We ran r²SCAN+rVV10 on the reaction GeCl4(g) → GeCl3* + Cl* (dissociative adsorption) at the two atoms of the upper terrace's last dimer (bare Si and bare Si) on 2×1-reconstructed Si(001) with rebonded SB steps, otherwise H-terminated (4.73 nm² supercell) and found that its TS distance between the Ge and Si atoms that become bonded is 3.25 Å, its TS distance between the Cl and Si atoms that become bonded is 3.89 Å, its TS bond length of the Ge–Cl bond that is cleaved is 2.15 Å and its lower bound on ν_imag at the transition state is 96 cm^-1.